Calculated properties

magnesium mercury oxide Mg$_{5}$HgO$_{6}$ [C2/m]
functional: MACE-MPA-0+D3(BJ) (machine-learned potential)
remark: doubtful: the cell and its end members may not have kept one structure
mixing enthalpy with respect to P3221 HgO and P3221 MgO: 92.92 meV per atom